Simulation summary

optB88-vdW on rev-vdW-DF2 geometries run on clean Al(111), ordered monolayer of the carboxylic acid C7H6O2 (R-COOH → RCOO* + ½ H2, R = phenyl), surface density 3.63 molecules per nm², 1 in each cell (remark: not checked against measurements; noisy by about 0.05 eV) finished: work function of the uncoated surface = 4.23 eV
transition-state theory on HSE06-D3(BJ)//r²SCAN+rVV10 with a ωB97M-V cluster correction run on amorphous SiO2 with 4.1 Si-CH3 per nm², etch step (*O)2Si(CH3)2 + HF(g) + NH3(g) → (*O)SiF(CH3)2 + *OH + NH3(g) (HF breaking the Si-O back bond, with NH3 as the proton's relay), at the Si that starts bonded to O at 1.64, O at 1.65, C at 1.84 and C at 1.85 Å, whose 1.64 Å bond breaks, 1.45 nm² cell (remark: r2SCAN+rVV10 missed its lab check on barriers; may include the release of crowding strain; one patch of a glass that a learned potential made; one site of one small amorphous model) finished: log10 of the rate constant of crossing the barrier in s⁻¹ (from the adsorbed state, 25 °C) = -5.3, log10 of the rate constant of crossing the barrier in s⁻¹ (from the adsorbed state, 250 °C) = 1.6, log10 of the rate constant of crossing the barrier in s⁻¹ (from the adsorbed state, 600 °C) = 5.2
HSE06 run on Si, Ge–N complex (Ge_Si–N_i), spin state with total moment 0 μB for defect charge +1 and 1 μB for defect charge 0 (remark: other motions may carry the capture; such barriers missed their lab check, and real ones can be far lower) finished: Marcus capture barrier (electron capture at charge +1) = 0.40 eV
harmonic transition-state theory on r²SCAN+rVV10//rev-vdW-DF2 run on cleavage of Si2H6* into SiH3SiH2* and H* on the (10-15) face of ruthenium predosed with 2.4 Me-amd per square nanometre, 1.69 nm² cell, Me-amd: N,N'-dimethylacetamidinate (remark: the same calculation in rev-vdW-DF2 missed its lab check on clean surfaces' barriers; an adsorbate has partly split; an adsorbed state may be short-lived) finished: log10 of the backward rate constant in s⁻¹ (300 °C, per site at unit coverages) = 7.9
r²SCAN+rVV10 on r²SCAN geometries run on initially bare cubic TaN(100), then modified (added Cl: 10.4 per nm²), recoil ejection of Cl from the surface, chlorine at the very top of the slab, attached through 1 Cl–Ta bond, recoiling perpendicularly outward, 0 K, 0.77 nm² cell (remark: not checked against measurements; r2SCAN probably overstates the slab's magnetism) finished: frozen-atom removal energy (to take neutral Cl far away with every atom frozen) = 4.92 eV
r2SCAN run on an O vacancy with added S near the interface of amorphous Al2O3 on amorphous SiO2, 0.6 Å into the amorphous Al2O3 from interface 1 (remark: one site in one model; a lower structure may be missing; includes a wider rearrangement of the stack; its depth differs with its charge; not checked against measurements) finished: binding energy (positive if bound) relative to a free S atom (charge +2 before and after) = 1.64 eV, binding energy (positive if bound) relative to a free S atom (Fermi level at the VBM of amorphous Al2O3) = 1.64 eV
LAK on r²SCAN geometries run on amorphous In-Ga oxide (In:Ga = 2:1), O atom (bonded to 3 In and 1 Ga; 3.06 Å from the defect) at an O vacancy holding one H (charge -1; as H on metal; the missing O was bonded to 2 In and 2 Ga; nearest metals In at 1.6 Å, In at 2.0 Å, Ga at 2.2 Å, Ga at 3.0 Å and Ga at 3.3 Å) (remark: such values missed their lab check; a learned potential made the glass; it may ionize in a larger cell; metals trap two of the electrons, and in HSE06 such forms are almost never as stable as charge +1; includes a lasting rearrangement of the glass) finished: quadrupole coupling C_Q of ¹⁷O = 2.86 MHz
rev-vdW-DF2 run on MoO2Br* → MoOBr* + O* on the Mo/Si-terminated (110) surface of tetragonal MoSi2 (remark: this method puts whole depositions too far uphill) finished: reaction energy (each species adsorbed separately) = -0.22 eV
DD-PBE0 on HSE06 geometries run on monoclinic ZrO2 (P2_1/c, No. 14), Hf–Si complex (Hf_Zr–Si_Zr), charge -1, spin 1/2, about C1 symmetry, nucleus: Hf with 7 O at 2.04 to 2.26 Å, part of the defect, 3.45 Å from the atom with the most spin finished: net spin on the atom (in its Voronoi cell) = 0.009 electrons
RPBE + transition-state theory with a kT/h prefactor run on V_O defect in the vicinity of the interface between HfO2/SiO2 and Si0.75Ge0.25(001) coherently strained to Si, 2.6 Å into the amorphous SiO2 from interface 1, the upper (001) face of Si0.75Ge0.25 against SiO2, total charge 0, reaction: among the atoms of Si-Si + H2O, a step that breaks Si-H and O-H and forms Si-H and O-H (remark: one path at one site in one model; a more direct path may be much lower; not checked against measurements) finished: log10 of the zero-point-corrected forward rate per second (at 125 °C) = -24.0, log10 of the zero-point-corrected forward rate per second (at 400 °C) = -8.7, log10 of the zero-point-corrected reverse rate per second (at 125 °C) = -24.4, log10 of the zero-point-corrected reverse rate per second (at 400 °C) = -8.9
r²SCAN+rVV10//rev-vdW-DF2 run on CH3O adsorbed on Rh(111) precovered with 1.9 (EtCp) per nm², 1.57 nm² cell (remark: the same calculation in rev-vdW-DF2 missed its lab check on clean surfaces; the slab's lower magnetic state isn't used) finished: formation energy (against CH4(g), H2O(g) and H2(g)) = 0.95 eV
PBEsol on r²SCAN geometries run on amorphous Al2O3 between Mo(110) electrodes, model's 22 Al atoms bonded to five O in the amorphous Al2O3 in a stack (remark: atoms' shifts narrowly missed their lab check; one small model of the interface; the stack has a lower, rebuilt form; the shift's zero is unsure by a few tenths of an eV; the frozen core made Al's shifts 12% off in test molecules) finished: mean initial-state Al 2p binding-energy shift (relative to the mean line 3 to 5.5 Å from the metal in the amorphous Al2O3) = -0.02 eV, lowest initial-state Al 2p binding-energy shift (relative to the mean line 3 to 5.5 Å from the metal in the amorphous Al2O3) = -0.47 eV, highest initial-state Al 2p binding-energy shift (relative to the mean line 3 to 5.5 Å from the metal in the amorphous Al2O3) = 0.70 eV